Simulation summary

ωB97M-V/SMD//B3LYP-D4 run on aqueous cleavage of the Hf-O bond of Hf(OH)3-OTi(OH)3 (a cluster model of doped or mixed HfO2) by HF2⁻, microsolvated by 3 extra waters, 1 mol/L etchant, metal binds the entering ligand first (remark: this method missed its lab check; includes the metal's uptake of water; the metal may hold too few waters; forms with a further bridge, which can be much lower, were left out) finished: TS4 electronic energy relative to infinitely separated reactants (Hf-O bond scission) = -139.8 kJ mol⁻¹, ΔE_el(separated reactants → product complex) = -184.7 kJ mol⁻¹
ωB97M-V/SMD//B3LYP-D4 run on Si-O bond breaking by OH⁻ (aqueous, SiO_xN_y cluster model SiF₃-OSi(NH₂)₃), with 3 extra explicit water molecules and 1 M etchant, via an associative route (remark: this method missed its lab check) finished: electronic energy of TS4 (H transfer) relative to the separated reactants = -118.4 kJ mol⁻¹, ΔE(INT4, adduct) vs. separated reactants = -138.9 kJ mol⁻¹, electronic energy ΔE of transition state 5 (Si–O scission) with respect to the free reactants = -103.3 kJ mol⁻¹, ΔE_el(separated reactants → product complex) = -152.8 kJ mol⁻¹
ωB97M-V/SMD//B3LYP-D4 run on acid hydrolysis of the Si-O bond in the silicon oxynitride cluster model SiF₃-OSi(NH₂)₃ by aqueous H₃O⁺, with 3 extra explicit water molecules and 1 M etchant, via an associative route (remark: this method missed its lab check) finished: TS4 electronic energy relative to infinitely separated reactants (Si-O bond scission) = -73.5 kJ mol⁻¹, ΔE_el(separated reactants → product complex) = -107.3 kJ mol⁻¹
ωB97M-V/SMD//B3LYP-D4 run on aqueous reaction of NH₃ with Si(NH₂)₂F–NHSiH₃ (a molecular model of silicon nitride) to cleave the Si–N linkage, with 3 extra explicit water molecules and 1 M etchant, via an associative route (remark: this method missed its lab check) finished: electronic energy of TS4 (H transfer) relative to the separated reactants = -13.5 kJ mol⁻¹, ΔE(INT4, adduct) vs. separated reactants = -25.3 kJ mol⁻¹, electronic energy of the fifth transition state relative to the separated reactants (H transfer) = -13.0 kJ/mol, ΔE_elec(separated reactants → adduct IM5) = -27.9 kJ mol⁻¹, electronic energy of the sixth transition state relative to the separated reactants (Si-N breaks) = -15.5 kJ/mol, ΔE_el(separated reactants → product complex) = -74.8 kJ mol⁻¹
ωB97M-V/SMD//B3LYP-D4 run on the aqueous cleavage of the Ge-O bond of GeF3-OSiH3 (a cluster model of SiGe's oxide) by HF2⁻, 3 further explicit waters, etchant at 1 mol/L, associative path (remark: this method missed its lab check) finished: TS4 electronic energy relative to infinitely separated reactants (Ge-O bond scission) = -114.7 kJ mol⁻¹, ΔE_el(separated reactants → product complex) = -169.9 kJ mol⁻¹
ωB97M-V/SMD//B3LYP-D4 run on the aqueous cleavage of the Zr-O bond of Zr(OH)3-OZr(OH)3 (a cluster model of ZrO2) by HO2⁻ (keeping its O-O bond), 3 further explicit waters, etchant at 1 mol/L, a path on which the metal first binds the new group (remark: this method missed its lab check; includes the metal's uptake of water; the metal may hold too few waters; forms with a further bridge, which can be much lower, were left out) finished: electronic energy of the fourth transition state relative to the separated reactants (2 H transfers) = -160.5 kJ/mol, electronic energy of the fourth intermediate relative to the separated reactants (with the bond whole and a new group other than water on the metal) = -206.5 kJ/mol, electronic energy ΔE of transition state 5 (Zr–O scission) with respect to the free reactants = -160.4 kJ mol⁻¹, ΔE_el(separated reactants → product complex) = -161.9 kJ mol⁻¹